[LDA] MgRbN3O6 in R3, no. 146 (remark: doubtful: it includes the strain energy of another functional's geometry): E_form = -1.24 eV per atom
[HSE06] NbNi2Si2 in I4/mmm, on the lattice of ZrNi2Si2 (remark: without LO-TO splitting): ω_max(Γ) = 507 cm⁻¹